DFT results

Ta4WRe (space group P4/mmm) by PBEsol → density of states within about 0.2 eV of the Fermi level 0.654 states/eV per atom, shear modulus (Hill average) 101.7 GPa, Young's modulus (Hill average) 269.1 GPa, elastic constant C11 409.5 GPa, elastic constant C12 188.7 GPa, elastic constant C13 175.6 GPa
orthorhombic W<sub>2</sub>IrCuAl<sub>2</sub> (space group F222, no. 22) by LDA → density of states within about 0.2 eV of the Fermi level 0.395 states/eV per atom
monoclinic Mo<sub>2</sub>TiTe<sub>6</sub> (space group C2/m, no. 12), on the lattice of Zr2TiTe6 by revTPSS → density of states within about 0.2 eV of the Fermi level 0.630 states/eV per atom
L12 FePt<sub>3</sub>, +3% uniaxial strain along [110], other dimensions held by AM05 (remark: not the ground state) → density of states within about 0.2 eV of the Fermi level 1.225 states/eV per atom, mean Fermi velocity 2.866 10⁵ m/s, spin polarisation near the Fermi level -44.27 %, largest spin moment on one atom 3.268 μB [experiment: unstrained FePt3 (Cu3Au type, Pm-3m): ordered moment 3.3 μB (for Fe, atomically ordered, neutron diffraction)]
tetragonal PdAgZn (space group I4mm, no. 107) by AM05 → density of states within about 0.2 eV of the Fermi level 0.264 states/eV per atom, mean Fermi velocity 9.474 10⁵ m/s
tetragonal WMoRu<sub>2</sub> (space group I4/mmm, no. 139) by r2SCAN → density of states within about 0.2 eV of the Fermi level 0.980 states/eV per atom, mean Fermi velocity 5.795 10⁵ m/s, Drude plasma energy (mean over directions) 8.588 eV, Drude plasma energy (in the basal plane) 8.927 eV, Drude plasma energy (along c) 7.868 eV, resistivity times mean free path, ρλ (mean over directions) 4.642 10⁻¹⁶ Ω m²
Sn2Se3 (space group R-3m), on the lattice of Sn2Te3 by r2SCAN+rVV10 (remark: doubtful) → density of states within about 0.2 eV of the Fermi level 0.245 states/eV per atom
SrYAu2Ga2 (space group P-3m1) by WC → density of states within about 0.2 eV of the Fermi level 0.530 states/eV per atom
SnGe2 (space group Pnnm) by r2SCAN+rVV10 → density of states within about 0.2 eV of the Fermi level 0.392 states/eV per atom
TiCuGe (space group P-62m), on the lattice of TiPdGe by r2SCAN → density of states within about 0.2 eV of the Fermi level 0.955 states/eV per atom
hexagonal TaReSi (space group P-62m, no. 189) by HSE06 → density of states within about 0.2 eV of the Fermi level 0.526 states/eV per atom
hexagonal HfBe<sub>2</sub> (space group P6/mmm, no. 191) by HSE06 → density of states within about 0.2 eV of the Fermi level 0.403 states/eV per atom, mean Fermi velocity 6.613 10⁵ m/s
NiAg3 (space group P4/mmm) by LDA → density of states within about 0.2 eV of the Fermi level 0.614 states/eV per atom, mean Fermi velocity 4.610 10⁵ m/s, Drude plasma energy (mean over directions) 5.862 eV, Drude plasma energy (in the basal plane) 5.840 eV, Drude plasma energy (along c) 5.907 eV, resistivity times mean free path, ρλ (mean over directions) 9.416 10⁻¹⁶ Ω m²
trigonal TaNb<sub>2</sub>Si<sub>2</sub>C<sub>5</sub> (space group P3m1, no. 156) by HSEsol → density of states within about 0.2 eV of the Fermi level 0.194 states/eV per atom
orthorhombic SnGe<sub>2</sub>Pb<sub>2</sub> (space group Imm2, no. 44) by HSE06 → density of states within about 0.2 eV of the Fermi level 0.138 states/eV per atom
rhombohedral Sc<sub>3</sub>As<sub>2</sub> (space group R-3m, no. 166) by r2SCAN-L → density of states within about 0.2 eV of the Fermi level 0.883 states/eV per atom